First-principles data

Task: estimate the r2SCAN+rVV10 result for NpCl3 (Cmcm).
Answer: electron effective mass along c 33 mₑ

Q: What does r2SCAN+rVV10 give for UIBr2 (Cmcm)?
A: The electron effective mass along the a axis is 0.25 mₑ, the conduction-band effective mass along b is 1.1 mₑ and the electron effective mass along c is 1.2 mₑ.

Q: What does r2SCAN+rVV10 give for PbTcBr6 (C2/m)?
A: The electron effective mass me* at 8° from the (001) normal is 5.7 mₑ, the conduction-band effective mass along b is 6.8 mₑ and the electron effective mass at 8° from the a axis is 12 mₑ.

Task: estimate the r2SCAN+rVV10 result for C24H24O2S6 (P-1).
Answer: electron effective mass at 3° from the a axis 0.92 mₑ and electron effective mass me* at 8° from c 8.9 mₑ

Task: estimate the r2SCAN result for Ga2TaSbO8 (Cmmm).
Answer: electron effective mass along c 0.35 mₑ, electron effective mass along the a axis 0.83 mₑ and conduction-band effective mass along b 2.1 mₑ

Task: estimate the r2SCAN result for ZnCrO4 (Cmcm).
Answer: conduction-band effective mass along b 1.5 mₑ, electron effective mass along c 2.2 mₑ and electron effective mass along the a axis 5.7 mₑ

Q: What does r2SCAN+rVV10 give for CoAt2 (I-42d)?
A: The in-plane electron effective mass m*ab is 4.5 mₑ and the electron effective mass along c is 6.0 mₑ.

Q: What does r2SCAN give for LaAlO3 (P-1)?
A: The electron mass 14° off the [1−11] direction is 0.83 mₑ, the electron mass 13° off the [011] direction is 1.0 mₑ and the electron mass 12° off the [110] direction is 1.2 mₑ.